Within DFT-r2SCAN, Ti2Zn2C (space group R-3m) is found to have a formation enthalpy of -0.5 eV per atom.
TiOS (space group P21/m) was studied in r2SCAN+rVV10, where its titanium 3d occupation number per atom equals 2.1, its VBM-referenced center of mass of the occupied Ti 3d partial DOS equals -3.97 eV, its oxygen 2p occupation number per atom equals 4.8, its VBM-referenced center of mass of the occupied O 2p partial DOS equals -4.74 eV, its sulfur 3p occupation number per atom equals 4.5 and its VBM-referenced center of mass of the occupied S 3p partial DOS equals -2.43 eV.